Calculated properties

DFT-r2SCAN run on BaCu3P3 (Pm-3n) finished: shear modulus = 22.1 GPa, Young's modulus = 61.1 GPa, Poisson ratio = 0.38, density = 5.30 g/cm³, hydrostatic bulk modulus = 87.1 GPa, universal anisotropy index = 1.2
DFT-r2SCAN run on La4ZnSi3 (Pmm2) finished: shear modulus = 37.4 GPa, Young's modulus = 93.3 GPa, Poisson ratio = 0.25, density = 5.53 g/cm³, hydrostatic bulk modulus = 61.9 GPa, universal anisotropy index = 0.40
DFT-r2SCAN run on trigonal Cu2 Mg3 Rh1 (P-3m1) finished: shear modulus = 35.7 GPa, Young's modulus = 94.9 GPa, Poisson ratio = 0.33, density = 5.59 g/cm³, hydrostatic bulk modulus = 91.7 GPa, universal anisotropy index = 4.5
DFT-r2SCAN run on orthorhombic In4 Ir2 Y5 (Pbam) finished: shear modulus = 40.4 GPa, Young's modulus = 103 GPa, Poisson ratio = 0.28, density = 8.05 g/cm³, hydrostatic bulk modulus = 76.8 GPa, universal anisotropy index = 0.30
DFT-r2SCAN run on Ca5Zn2Al (I4/mcm) finished: shear modulus = 15.8 GPa, Young's modulus = 40.6 GPa, Poisson ratio = 0.28, density = 2.49 g/cm³, hydrostatic bulk modulus = 30.9 GPa, universal anisotropy index = 1.3
r2SCAN+rVV10 run on Nb2PdSe4S2 (C2/m) finished: shear modulus = 23.3 GPa, Young's modulus = 59.4 GPa, Poisson ratio = 0.27, density = 5.86 g/cm³, hydrostatic bulk modulus = 34.9 GPa, universal anisotropy index = 3.7
DFT-r2SCAN run on tetragonal Mg2 Pd9 Sc1 (P4/mmm) finished: shear modulus = 44.4 GPa, Young's modulus = 121 GPa, Poisson ratio = 0.36, density = 9.46 g/cm³, hydrostatic bulk modulus = 147 GPa, universal anisotropy index = 2.2
r2SCAN+rVV10 run on monoclinic Cl1 Cu1 P4 Se3 (P21/c) finished: shear modulus = 7.1 GPa, Young's modulus = 18.5 GPa, Poisson ratio = 0.31, density = 3.53 g/cm³, hydrostatic bulk modulus = 16.3 GPa, universal anisotropy index = 6.1
DFT-r2SCAN run on trigonal Hg1 Pt2 Se3 (P-3m1) finished: shear modulus = 22.8 GPa, Young's modulus = 61.0 GPa, Poisson ratio = 0.34, density = 10.6 g/cm³, hydrostatic bulk modulus = 59.6 GPa, universal anisotropy index = 1.5; vs experiment: density 10.9 g/cm³ (jacutingaite, synthetic)
DFT-r2SCAN run on tetragonal Cr5 Mn1 Si2 (P-4m2) finished: shear modulus = 143 GPa, Young's modulus = 316 GPa, Poisson ratio = 0.10, density = 6.66 g/cm³, hydrostatic bulk modulus = 133 GPa, universal anisotropy index = 0.04
DFT-r2SCAN run on tetragonal Bi1 Cu2 O2 S2 Y1 (P4mm) finished: shear modulus = 41.9 GPa, Young's modulus = 110 GPa, Poisson ratio = 0.31, density = 6.95 g/cm³, hydrostatic bulk modulus = 94.6 GPa, universal anisotropy index = 0.39
DFT-r2SCAN run on monoclinic Al1 Ba1 Mg3 (P21/m) finished: shear modulus = 17.6 GPa, Young's modulus = 43.6 GPa, Poisson ratio = 0.24, density = 2.74 g/cm³, hydrostatic bulk modulus = 26.5 GPa, universal anisotropy index = 1.9